Compound & Symmetry & Case & Functional & r²SCAN bandgap before the G₀W₀ correction [eV] \\
\hline
α-FeSO4 & Cmcm & start: r²SCAN & DFT (r2SCAN) & 1.03 \\
VMnO$_3$ & P-1, triclinic & start: r²SCAN & DFT (r2SCAN) & 0.49 \\